Task: estimate the GGA-PBE result for Cu2InAlO4 (space group P2/m).
Answer: E_form -1.5 eV/atom